First-principles data

PET-OMat-S+D3(BJ) (machine-learned potential) run on MgPbN2 in R-3m, #166 finished: ΔH_f = 0.06 eV per atom
LDA run on Mn3Fe4Co in C2/m, #12 (remark: doubtful: it includes the strain energy of another functional's geometry) finished: ΔH_f = 0.11 eV per atom
PBE run on Nb4MoCN4 in R3m, #160 finished: ΔH_f = -0.72 eV per atom
PET-MAD-S 1.6 (machine-learned potential) run on Hg6SSe5 in P3m1, #156 finished: ΔH_f = -0.25 eV per atom